Simulation summary

| crystal | space group | case | functional | remark | result |
|---|---|---|---|---|---|
| CO2 adsorbed on α-cristobalite SiO2(101) with 4.9 Si-CH3 per nm² | - | coverage 0.61 per nm², intact | r2SCAN+rVV10 | at best metastable, as a reacted form is lower in r2SCAN+rVV10 | d_min(C_ads···O_surf), nonbonded 2.93 Å; largest change in C-O bond length on adsorption 0.001 Å |
| low-density a-InGaZnO4 (ρ = 5.53 g/cm³) | - | O atom (neighbours Zn at 1.96 Å (which has 4 O), Zn at 2.09 Å (4 O), In at 2.11 Å (5 O), In at 2.30 Å (5 O)), defect-free, quenched sample 7 | r2SCAN | not checked against measurements; a learned potential made the glass | initial-state O 1s core-level shift (CLS) from the mean O binding energy in the defect-free film 0.51 eV |
| amorphous Al2O3 with 7.2 F per nm² | - | Cl atom (in Cl3Hf; bonded to Hf; Cl-Hf 2.32 Å; one of 2 alike) of reacted HfCl4 (split into Cl3Hf (on F and O) and Cl (on Al)), coverage 0.90 per nm² | HSE06 ΔSCF on r2SCAN+rVV10 geometries | its lab check passed, but had no case like this; one small patch, and a learned potential made the glass; the surface is metastable, as it has a lower form; other products may be lower | chlorine 2p3/2 ionisation energy referred to the adsorbate-free surface's vacuum level after calibration against a single measured line 205.07 eV |
| HfO2 | Pca21, no. 29 | aluminum-hydrogen pair (Al_Hf–H_i), charge -2, C1 symmetry, local vibrational mode: the highest of 3 | PBEsol at r2SCAN's lattice | - | harmonic frequency calculated in the 96-atom host supercell with one k-point 1490 cm^-1 |
| 4H-SiC | - | chromium-on-carbon substitution (CrC), on the 2a site with 4 Si neighbours at a mean 1.89 Å | r2SCAN with HSE06 band edges | this method missed its lab check on levels | ZPL position for hole capture by a center of charge 0 2.14 eV; lattice reorganization energy λ (h⁺ capture, initial q = 0) 0.51 eV; avg. phonon energy (h⁺ capture at q = 0) 63 meV; lower bound to the Huang-Rhys S factor for hole capture at a centre in charge state 0 8.1; classical hole capture barrier (q = 0) 1.29 eV; emission linewidth at 300 K for hole capture by the 0 charge state 0.46 eV |
| Ru(0001) with a terrace F coverage of 8.9 nm⁻² | - | etch step *RuF4 + *F → RuF5(g) (the Ru is an adatom, and takes F from the terrace), 1.01 nm² cell | transition-state theory on RPBE//r2SCAN+rVV10 | not checked against measurements; the products lie above the transition state | log10 of the rate constant for crossing the barrier from the initial state, in s⁻¹, at 25 °C 5.0; log10 of the rate constant for crossing the barrier from the initial state, in s⁻¹, at 250 °C 8.5; log10 of the rate constant for crossing the barrier from the initial state, in s⁻¹, at 600 °C 10.4 |
| bare Mo(110) slab | - | reaction [C4H10O3P]* + Mo(cht)(CO)3 → [C4H10O3P]Mo(cht)(CO)2* + CO (Mo(cht)(CO)3 = tricarbonyl(cycloheptatriene)molybdenum) at a full inhibitor layer of butylphosphonic acid (bound by BuPO3H2 → PC4H10O3* + ½ H2; 5.9 per nm²), less one molecule per cell,, 1.54 nm² cell | r2SCAN+rVV10 | not checked against measurements; a structure isn't fully relaxed; from a constrained structure, not a true saddle; the reference layer relaxed to a lower form | transition-state level, with the zero of energy at the separated reactants 4.41 eV; energy barrier with respect to the adsorbed state 4.99 eV |
| amorphous SiN:H network in which H makes up 20% of the atoms (Si44N62H26 cell) | - | one Ar atom, at one cell's lowest site, centred 2.73 Å from the nearest atom of the undisturbed glass, closest contact Ar to H 2.73 Å | rev-vdW-DF2 on r2SCAN+rVV10 geometries | not checked against measurements; the glass is a bond-switching model | incorporation energy relative to the isolated gas species (negative if bound) -0.31 eV |
| (110) face of silicon in which every outermost atom carries one hydrogen atom | - | reaction Si-H* + SiH4 → Si-SiH3* + H2, 1.25 nm² cell | rev-vdW-DF2//r2SCAN+rVV10 | r2SCAN+rVV10 missed its lab check on barriers; a lower path may exist | energy barrier with respect to the adsorbed state 2.51 eV; transition-state level, with the zero of energy at the separated reactants 2.35 eV |
| perovskite SrTiO3 with 1 Sr replaced by Ba in a supercell of 4 formula units | - | (111) film at 0% biaxial strain, space group Pm, pseudocubic axes a ≤ b ≤ c, single domain at 0 K and fixed strain | LDA | the same calculation in r2SCAN+rVV10 missed its lab check; for one orientation of the dopants; seems to include a switch that may be irreversible; the cell is polar, so this may be a frozen ferroelectric's response; its symmetry isn't settled; r2SCAN+rVV10 missed a lab check of how strain shifts anatase's soft mode; omits the quantum motion that keeps real SrTiO3 non-polar | induced OOP polarization at 1 MV/cm (dielectrically softer sense) 34.15 μC cm⁻²; energy stored per unit volume at a through-thickness field of 1 MV/cm of the softer polarity 5.57 J/cm³ |
| an O vacancy with added 2 H near the interface of amorphous SiO2 on amorphous InGaZnO4 (model 2) | - | 5.7 Å into the amorphous SiO2 from interface 2 | r2SCAN | one site in one model; shallow levels aren't counted; the passivant doesn't stay bonded at the defect; includes a wider rearrangement of the stack | q(EF = E_VBM), a-InGaZnO4 4 e; defect charge state with the Fermi level at the conduction band edge of amorphous InGaZnO4 0.00 e |
| β-Ga2O3 (space group C2/m) doped with 6.3×10²⁰ cm⁻³ Ge substituting for 1.67% of the Ga | - | periodic array of neutral dopants, site beside 4 O, at the undoped r2SCAN lattice, site symmetry m, no spin-orbit coupling | LAK on r2SCAN geometries | not checked against measurements; another form is close in energy, and other methods may prefer it | EV(doped) − EV(undoped) with the host cores aligned -0.022 eV; Bloch character retained by the valence band edge 98 %; atom-projected weight of Ge at the valence band edge EV 0.0 %; EC(doped) − EC(undoped) with the host cores aligned -0.068 eV; Bloch character retained by the conduction band edge 99 %; Ge character of the CBM 1.7 % |
| a 3-atom Cu cluster on bare C54-TiSi2(001) | - | lowest form found, including any reaction with the surface | r2SCAN+rVV10 | this method missed its lab check; may include a change of the surface itself; it reacts with the surface, and a lower structure may well be missing; the thin slab distorts; the surface is metastable, as it has a lower form | Eb/n relative to isolated adatoms (positive = attractive) -0.10 eV; per-atom energy with the bulk metal as zero -0.08 eV; cohesive energy per atom of the adsorbed cluster, including its bonding to the surface, vs. free atoms (positive = bound) 4.21 eV |
| the aqueous cleavage of the Si-O bond of Si(OH)3-OH by HF with H3PO4 | - | 3 further explicit waters, etchant at 1 mol/L, its parts already together, associative path | PBE0-D3(BJ)/SMD//B3LYP-D4 | this method missed its lab check | Gibbs free energy of the reactant complex relative to the separated reactants at 25 °C 13.6 kJ/mol; relative Gibbs energy of TS1 (Si-F bond forming and H transfer, 25 °C, separated reactants taken as zero) 58.3 kJ/mol; ΔG(INT1, adduct) at 25 °C relative to separated reactants 28.6 kJ/mol; Gibbs free energy of the second intermediate (adduct) relative to the separated reactants at 25 °C 21.2 kJ/mol; free energy of the third transition state (Si-O bond breaking) with respect to the isolated reactants at 25 °C 29.5 kJ/mol; Gibbs free energy of the product complex relative to the separated reactants at 25 °C -6.4 kJ/mol |
| amorphous Ni60Nb40 with one Ni atom replaced by Cu | - | mean over sites | r2SCAN | not checked against measurements; a learned potential made the glass; only 2 sites gave a value | E_sub with μ_Cu and μ_Ni set to the bulk elements 0.55 eV |
| amorphous Si3N4 film surface with NH2 and NH site densities of 4.3 and 4.3 nm⁻², respectively | - | reaction Mo(CO)6 → Mo(CO)5* + CO at a full inhibitor layer of 1,2,4-triazole (bound by triazole + NH2* → C2H2N3* + NH3; 3.4 per nm²), less one molecule per cell,, 1.16 nm² cell, gas at 10 Pa | transition-state theory on r2SCAN+rVV10 | not checked against measurements; its edge-sharing tetrahedra may be unusually reactive; one patch of a glass that a learned potential made; the slab has a lower form; with estimated vibrations | log10 of the net rate per site in s⁻¹ at 150 °C, for this reaction in the absence of competing ones -11.8; log10 of the net rate per site in s⁻¹ at 250 °C, for this reaction in the absence of competing ones -9.6; log10 of the net rate per site in s⁻¹ at 350 °C, for this reaction in the absence of competing ones -8.1 |